Computed values

* tetragonal HfCu(110) surface [P4/nmm, tetragonal]: r2SCAN+D4 E_surf 2.0 J m-2
* trigonal In₂Sn(11-21) surface [P-3m1, trigonal]: r2SCAN+rVV10 (remark: perhaps lowered by a distortion) E_surf 0.5 J m-2
* orthorhombic ZnSi₃P₂(110) surface [Cmc2₁, orthorhombic]: r²SCAN E_surf 0.8 J m-2
* HgGeSe [P21/m], (10-1) surface: r2SCAN+rVV10 E_surf 0.4 J m-2